Simulation summary

LAK on r2SCAN geometries gives an O atom (bonded to 4 Zn; 3.05 Å from the defect) at interstitial H (charge +1; as a hydroxyl; nearest metals Zn at 2.3 Å, Zn at 2.3 Å, Zn at 2.6 Å, Zn at 2.6 Å and Zn at 2.7 Å) in amorphous In-Zn-O with In:Zn = 1:5 (remark: such values missed their lab check; a learned potential made the glass) a ¹⁷O NMR quadrupolar coupling parameter C_Q of -1.17 MHz.

HSE06 predicts that As on N's site next to B on Ga's site in wurtzite GaN (space group P63mc) (charge +1, spin 1/2, about Cs symmetry) has a total arsenic spin population of 0.38 electrons, a total boron spin population of 0.07 electrons, a total gallium spin population of 0.07 electrons and a total nitrogen spin population of 0.48 electrons.

rev-vdW-DF2 predicts that an ordered monolayer of the thiol C4H10S (R-SH → RS* + H*, R = butyl, H* on a surface anion) on bare (110)-oriented RuO2 surface (Γ = 2.55 molecules nm⁻², 1/cell) (remark: r2SCAN+rVV10's magnetism here may be an artefact; without spin, though the layer may be magnetic) has a total number of gauche linkages in the tails of 0 per cell, an average number of bonds to the surface of 1 per molecule and a length of the bond between the molecule's sulfur atom and the surface ruthenium atom of 2.30 Å.

ωB97M-V//ωB97X-D3(BJ) predicts that the gas-phase reaction SiCl2(CH3)(N(CH3)2) + HCl → SiCl3N(CH3)2 + CH4 (remark: this method missed its lab check on activation energies) has an enthalpic barrier at 298 K from infinitely separated reactants along the singlet reaction path of 189.0 kJ mol⁻¹.